{"compound": "Nb2Se9", "space_group": "P-1, #2", "method": "r2SCAN+rVV10", "effective mass of electrons [m_e]": 1.30}